Calculated properties

| compound | symmetry | functional | result |
|---|---|---|---|
| Ag₂Li₇As₃ | P6₃cm, No. 185 | HSE06 | computed Eg^dir 0.26 eV; computed fundamental gap including spin–orbit effects 0.19 eV |
| Ti₉CsN₁₂ | C2/m, No. 12 | r2SCAN+rVV10 | ΔHf -1.66 eV per atom |
| Ga₃Ni₂CoTi₃ | P6̄, No. 174 | r2SCAN | incompressibility 162 GPa |
| ZnIr₃Sc₄Ba(001) | P4/nmm, No. 129 | PBEsol | E_surf 0.21 J/m^2 |